First-principles data

formula	space group	system	functional	result
Hf4ZrSe5Te5	P3m1	neutral Se vacancy (site 3 of 5), 45-atom cell	LDA	average DOS within approximately ±0.4 eV of the Fermi level 0.340 states/eV per atom
Ta2Ti3ZrGe4	Amm2, no. 38	-	PBEsol	formation enthalpy -0.69 eV atom⁻¹